## orthorhombic SnHfO4(010) slab (#30), 7.3 Å thin film
DFT-PBE results
ionization energy: 7.63 eV

## tetragonal rutile SnO2, (001) biaxial strain, ε∥ = +2%
DFT (LDA) results
calculated widest gap near the Fermi level: 0.451 eV
calculated gap between filled and empty levels: 0.451 eV
experimental value: SnO2 (P42/mnm): band gap 3.7 eV (n-type)

## rhombohedral SnSi7 (#160), bismuth at the tin position, site fraction 1/4
DFT-PBE results
lattice constant a: 3.977 Å
lattice constant c: 39.00 Å
mean distance from the doped site to its 4 nearest neighbours: 2.656 Å
change in volume per atom: 0.257 %

## tetragonal PdCs2Br4 (#123), tellurium at the bromine position, site fraction 1/16
HSE06@PBE results
calculated gap between filled and empty levels: 1.270 eV
net spin moment of the cell: 1 μB
largest spin moment on one atom: 0.340 μB

## hexagonal Ti2OS2 (#187)
SevenNet-l3i5 (machine-learned potential) results
energy of formation: -1.86 eV/atom

## marcasite-type OsP2 (Pnnm)
DFT-PBEsol results
energy of formation: -0.59 eV/atom
experimental value: formation enthalpy -33 kcal/mol (298 K)

## tetragonal CoMnLi2P2 (#115), zinc at the cobalt position, site fraction 1/8
optB88-vdW results
density of states within about 0.4 eV of the Fermi level: 0.502 states/eV per atom

## rhombohedral CrAl3Cd2S8 (#166), neutral sulfur vacancy (next to 3 Al and 1 Cd), simulation box of 28 atoms
r2SCAN+rVV10 results
calculated widest gap near the Fermi level: 0.844 eV
calculated gap between filled and empty levels: 0.844 eV